Simulation summary

At the LDA level, Ge2Sc2Se5 in P-3m1 shows an average electron effective mass of 0.23 m_0.